1. Fe2Co2PtNi7 (space group Pmm2): DFT (PBE) energy of formation -0.1 eV/atom